Simulation summary

crystal	functional	grain-boundary segregation free energy ΔG_seg [eV]	ΔE_seg (deepest site) [eV]	misfit volume ΔV [Å3]
Ca in Al at 800 K	r2SCAN meta-GGA	-1.05	-1.44	17.4
Mo-doped Ni at 400 K	r2SCAN meta-GGA	-0.249	-0.337	5.11
Ga in Al at 600 K	r2SCAN meta-GGA	-0.241	-0.300	0.991
In-doped Ag at 800 K	r2SCAN meta-GGA	-0.104	-0.209	4.15
Fe-doped Al at 400 K	r2SCAN meta-GGA	-0.332	-0.720	-7.77
Mg-doped Cu at 550 K	r2SCAN meta-GGA	-0.465	-0.618	5.38
As-doped Cu at 600 K	r2SCAN meta-GGA	-0.614	-0.862	5.12
P-doped Ni at 600 K	r2SCAN meta-GGA	-1.03	-1.19	-0.726
Ba-doped Cu at 400 K	r2SCAN meta-GGA	-2.30	-2.83	25.4
Cd-doped Ni at 400 K	r2SCAN meta-GGA	-0.775	-1.06	8.14
Hg-doped Cu at 600 K	r2SCAN meta-GGA	-0.527	-0.887	9.76
Br-doped Ag at 650 K	r2SCAN meta-GGA	-0.498	-0.695	10.7
Zn-doped Al at 550 K	r2SCAN meta-GGA	-0.161	-0.212	-1.00
Re-doped Cu at 400 K	r2SCAN meta-GGA	-0.270	-0.362	4.50
O-doped Al at 600 K	r2SCAN meta-GGA	-0.250	-0.207	9.61
H-doped Cu at 650 K	r2SCAN meta-GGA	-0.210	-0.298	2.89
Sr-doped Al at 400 K	r2SCAN meta-GGA	-1.80	-2.55	25.8
Sn-doped Al at 650 K	r2SCAN meta-GGA	-0.686	-0.892	11.1
Sc-doped Cu at 400 K	r2SCAN meta-GGA	-0.869	-0.983	9.34
Sc-doped Ni at 600 K	r2SCAN meta-GGA	-0.919	-1.04	7.51
Cu-doped Ag at 750 K	r2SCAN meta-GGA	-0.203	-0.310	-5.38
Pb in Al at 650 K	r2SCAN meta-GGA	-0.935	-1.32	16.9
Ga-doped Cu at 600 K	r2SCAN meta-GGA	-0.226	-0.296	2.93
In-doped Cu at 850 K	r2SCAN meta-GGA	-0.528	-0.925	9.81
Cr-doped Ni at 600 K	r2SCAN meta-GGA	-0.170	-0.209	2.39
S-doped Cu at 900 K	r2SCAN meta-GGA	-0.905	-1.27	3.91
Nb-doped Cu at 850 K	r2SCAN meta-GGA	-0.668	-0.826	8.15
Ge-doped Cu at 600 K	r2SCAN meta-GGA	-0.389	-0.565	3.68
P-doped Cu at 600 K	r2SCAN meta-GGA	-0.867	-1.05	1.30
Cu in Al at 700 K	r2SCAN meta-GGA	-0.311	-0.585	-5.44
Pt-doped Cu at 450 K	r2SCAN meta-GGA	-0.181	-0.396	4.86
K-doped Al at 400 K	r2SCAN meta-GGA	-1.83	-2.53	22.2